Simulation summary

- Pb3Ca5 (P63/mcm, #193), (10-11) face, 10.4 Å thick: HSE computed lowest direct band-gap energy E_dir 0.274 eV
- In4GeS3 (Pmmn, #59), (100) face, 11.1 Å thick: GGA-PBEsol computed band-gap energy 0.00 eV
- ordered Cd0.625Hg0.375O (P1, #1): rev-vdW-DF2 ΔHf -0.87 eV per atom
- Al4Cu3PtLa2 (P-4m2, #115), Si on the Al site (site 2 of 3), 1 out of 16: SevenNet-0 (machine-learned potential) energy of substitution -0.11 eV
- CuCo2Nb (Fm-3m, #225), neutral vacancy on the Co sublattice, simulation box of 32 atoms: r2SCAN+rVV10 electronic density of states near the Fermi level (within about 0.4 eV) 0.568 states/eV per atom
- Te2As2Se (R-3m), sheet, 2 layers: HSE03 EA 4.02 eV
- Zn2MgTe3 (P21, #4), Au on the Zn site (site 1 of 2), 1 out of 8: SevenNet-l3i5 (machine-learned potential) energy of substitution 1.08 eV
- Ni2Ti3 (P4/mmm, #123): PET-OMat-S (machine-learned potential) ΔHf -0.30 eV per atom